With r2SCAN+rVV10, we obtain for a full inhibitor layer of butylphosphonic acid (bound by BuPO3H2 → BuPO3H2*) on TiN(111) terminated by a full O overlayer where the next N plane would sit, with one H per three O (1.62 nm² periodic slab, molecular surface concentration 4.9 nm⁻²) (remark: some protons have moved) an average Bader charge on each molecule's largest adsorbed fragment of 0.18 e and an inhibitor-induced change in the dipole moment of the cell, relative to the uninhibited surface, positive if its positive end points away from the surface of 0.34 e Å.
Calculations on an inhibitor layer of pyridine (bound by pyridine + H* → C5H6N*) on amorphous TiO2 with 4.1 OH/nm² (1.46 nm² periodic slab, molecular surface concentration 0.7 nm⁻²) with r2SCAN+rVV10 (remark: one patch of a glass that a learned potential made) yield an average Bader charge on each molecule's largest adsorbed fragment of 0.88 e and an inhibitor-induced change in the dipole moment of the cell, relative to the uninhibited surface, positive if its positive end points away from the surface of 0.40 e Å.